First-principles data

Crystal & Space group & Case & Functional & Result \\
\hline
ScTiNi2 & P4/mmm & - & r2SCAN & density of states within about 0.2 eV of the Fermi level 0.884 states/eV per atom; mean Fermi velocity 3.542 10⁵ m/s \\
(100)-oriented Nb2Al3 surface & C2/m, no. 12 & slab thickness = 6.9 Å & MS1 & density of states within about 0.2 eV of the Fermi level 0.429 states/eV per atom \\